RPBE//r2SCAN+rVV10 predicts that the reaction AsH2* + H* → AsH* + H2(g) (elimination from an adsorbed fragment; the group's H leaves with the other site's H, and its As atom bonds to that site) at the two atoms of one dimer (Si-AsH2 and Si-H) on otherwise hydrogen-covered silicon (001)-(2×1) surface (2.36 nm² cell) (remark: not checked against measurements; a structure isn't fully relaxed) has an activation energy of 2.28 eV and an E_a,rev (from adsorbed products) of 1.44 eV.
HSE06-D3(BJ)//r2SCAN+rVV10 gives the reaction O-H* + HfCp(NMe2)3 → O-Hf(NMe2)3* + CpH (HfCp(NMe2)3 = (cyclopentadienyl)tris(dimethylamido)hafnium) on a-SiO₂ with an OH site density of 4.1 sites/nm² (1.45 nm² cell) (remark: r2SCAN+rVV10 missed its lab check on barriers; a lower path may exist; one patch of a glass that a learned potential made; the slab has a lower form) an activation barrier from the adsorbed state of 1.53 eV and a ΔE_TS (vs. separated reactants) of 0.16 eV.